Computed values

HSE06 (relaxed in HSE06) predicts that an interstitial O₂ molecule in amorphous In-Ga-Zn oxide (In:Ga:Zn = 1:1:2) (next to a void, where at charge 0 it settles as molecular O₂ in the triplet state, one O lacking metal bonds and the other forming a 2.46 Å bond to Zn) (remark: a learned potential made the glass; not checked against measurements, and a related check on crystals missed; one site in one model) has a defect correlation energy U_eff of 0.06 eV.
r2SCAN+rVV10//rev-vdW-DF2 gives the loss of one H atom from adsorbed CHNH₂ to the Al/Sc-terminated Al₃Sc(111) surface, leaving CNH₂* and H* (remark: not checked against measurements) an energy of reaction with all species adsorbed separately of 0.53 eV.
rev-vdW-DF2 predicts that the reaction CH3I* → CH3* + I* on Si-terminated tetragonal MoSi2(112) has a C–I distance in the transition state, breaking bond of 2.54 Å, a transition-state imaginary-mode wavenumber with immobile slab atoms, sign dropped of 338 1/cm, a q_Bader(ads) at the TS of -0.11 e and a ZPE difference between transition state and initial state of -0.04 eV.
PBEsol + Boltzmann transport with a constant relaxation time gives LuPtGa (Pnma) (r2SCAN structure, axes b < a < c) (remark: the same calculation in r2SCAN missed its lab check on Hall coefficients for a constant mean free path; a component's sign depends on the scattering that is assumed; so anisotropic that a polycrystal's value can lie far from the mean) an initial slope dρ_H/dB of the ordinary Hall resistivity for B ∥ a at 295 K (negative if electron-like) of 4.06 ×10⁻¹⁰ m³/C, an ordinary Hall coefficient R_0 at 295 K in a weak field parallel to b (negative for electron-like carriers) of 2.15 ×10⁻¹⁰ m³/C, a normal Hall coefficient at 295 K in a weak magnetic field parallel to c (negative for n-type conduction) of 0.817 ×10⁻¹⁰ m³/C and an orientation-averaged normal Hall coefficient at 295 K (low field, negative for n-type conduction) of 2.34 ×10⁻¹⁰ m³/C.
a collision-limit estimate on r2SCAN-D4//PBE0-D3(BJ) gives the gas-phase reaction [Zn(OiPr)2]2 → 2 Zn(OiPr)2 (remark: not checked against measurements) a log10 of an upper bound on the high-pressure rate constant in s⁻¹ at 200 °C of 1.4, a log10 of an upper bound on the high-pressure rate constant in s⁻¹ at 300 °C of 4.7 and a log10 of an upper bound on the high-pressure rate constant in s⁻¹ at 400 °C of 7.0.
transition-state theory on r2SCAN+rVV10 predicts that TiCl4 adsorbed on a full inhibitor layer of butanethiol (bound by BuSH → C4H9S* + ½ H2; 5.7 per nm²) on Ru(0001) (clean surface) (in-plane cell area 1.57 nm²) (remark: not checked against measurements; with estimated vibrations) has an activation energy for molecular desorption from the Arrhenius equation at 250 °C of 0.54 eV, a log10(A_des / s⁻¹) for molecular desorption at 250 °C of 16.2, a base-10 logarithm of the rate constant for desorption of the intact molecule in s⁻¹ at 150 °C of 9.7, a base-10 logarithm of the rate constant for desorption of the intact molecule in s⁻¹ at 250 °C of 11.0 and a base-10 logarithm of the rate constant for desorption of the intact molecule in s⁻¹ at 350 °C of 11.8.
PBE0-D3(BJ)/SMD//B3LYP-D4 gives the aqueous-phase attack of the OH⁻ ion that cleaves the Si–N bond of Si(NH₂)F₂-N(SiH₃)₂ (a cluster representing silicon nitride) (associative pathway, 3 additional explicit waters, etchant concentration 1 mol/L) (remark: this method missed its lab check; ωB97M-V's Si-N barriers are far below those from measured etch rates) a Gibbs free energy barrier at 25 °C (largest rise from the reactants or any preceding minimum) of 60.2 kJ mol⁻¹ and a log10 of the reaction rate per bond in 1/s from the Eyring equation at 25 °C with 1 M etchant of 2.2.
r2SCAN+rVV10 predicts that a surface Mo atom (bonded to 10 Mo, and to Ru of the adsorbate; 0.1 Å above the adsorbate-free surface's top heavy atom) beside intact adsorbed (2,4-dimethylpentadienyl)(ethylcyclopentadienyl)ruthenium on bare Mo(110) (coverage 0.89 per nm²) (remark: partly dissociated, with a bond stretched by over 18%) has a d_min(Mo–Mo) of 2.66 Å, a maximum Mo–Mo bond length of 3.18 Å and a bond length between surface Mo and adsorbate Ru of 3.17 Å.
DD-PBE0 on HSE06 geometries gives a defect pair of F at an interstitial site and As at a substitutional site in Si-I (charge +1, spin 1/2, about Cs symmetry, nucleus: F with 2 Si at 1.73 to 1.84 Å, part of the defect, 1.84 Å from the atom with the most spin) (remark: this charge is never the stable one; probably depends on the cell's size) a N↑ − N↓ in the atom's Voronoi cell of 0.021 electrons.
LAK on r2SCAN geometries gives an O atom (bonded to 3 In at 2.07 to 2.17 Å) in In-Ga-Zn oxide (amorphous, 4:2:3 metal atomic ratio) (quenched, defect-free, sample ID 5) (remark: such values missed their lab check; a learned potential made the glass) a ¹⁷O C_Q of 4.16 MHz.
DD-PBE0 gives a-InGaZnO₄ containing one V_O (cooling rate = 3 K/ps) (168-atom supercell, sample 8, E_F at the CBM, referenced to ½O₂) (remark: a learned potential made the glass; not checked against measurements; corrected for the glass's own relaxation) an E_f at the most stable site (q = +2) of 2.92 eV.
r2SCAN predicts that F at an interstitial site in zinc blende AlAs (F-43m) has a QTAIM charge of the F atom with the defect in the +1 charge state of -0.88 e and a QTAIM charge of the F atom with the defect in the -1 charge state of -0.99 e.
HSE06 predicts that a defect pair of a vacancy on the N sublattice and C on the N site in sinoite (N₂OSi₂) (charge +3, spin 1/2, about C1 symmetry, nucleus: Si with 1 O at 1.56 Å, 1 N at 1.64 Å and 1 C at 1.75 Å, 1.75 Å from the atom with the most spin) (remark: the isotropic part lacks core polarization) has an isotropic HFCC of ²⁹Si of 55.6 MHz and a ²⁹Si anisotropic hyperfine parameter b (with A∥ = a + 2b) of -2.45 MHz.
r2SCAN-D4//ωB97X-D3(BJ) gives the protolytic elimination of H₂ from SiH₂Cl₂ + HCl to form SiHCl₃ in the gas phase (remark: the same calculation in ωB97M-V missed its lab check on activation energies) an enthalpic barrier at 298 K from infinitely separated reactants along the singlet reaction path of 130.1 kJ mol⁻¹.
PBE0-D3(BJ)//ωB97X-D3(BJ) gives the gas-phase ion-pair formation e⁻ + Ru(CO)3(NCMe) → Ru(CO)3⁻ + MeCN⁺ + e⁻ (NCMe: acetonitrile) (remark: not checked against measurements) a thermochemical threshold at 0 K of 11.44 eV.
RPA+rSE@PBEsol//r2SCAN+rVV10 gives H₂O on the (0001) face of low-quartz SiO₂ bearing 9.7 geminal silanol groups per nm² (non-dissociative adsorption, θ = 0.70 nm⁻²) (remark: the same calculation in CCSD(T)-corrected RPA+rSE missed its lab check) an adsorption energy E_ads (negative = exothermic) of -0.47 eV.